Computed values

RPBE run on ordered In0.25Ga0.75Sb (Amm2), neutral gallium self-interstitial, 32-atom cell, μi = μi(pure element) (remark: doubtful: it includes the strain energy of another functional's geometry) finished: formation energy E_f = 1.88 eV